{"compound": "monoclinic Bi1 In3 Se6", "space_group": "P2_1/m, #11", "method": "r²SCAN+rVV10 shifted to the HSE06 gap", "589 nm refractive index along an indicatrix axis inclined at 19° to a": 3.91, "refractive index at 589 nm at 21° to the c axis": 4.15, "refractive index along the b axis at 589 nm": 4.15}
{"compound": "monoclinic Cl1 Fe1 O7 Te3", "space_group": "P2_1/c, #14", "method": "r²SCAN+U+rVV10 shifted to the HSE06 gap", "589 nm refractive index along an indicatrix axis inclined at 19° to a": 2.08, "refractive index along the b axis at 589 nm": 2.20, "refractive index at 589 nm at 40° to the c axis": 2.25}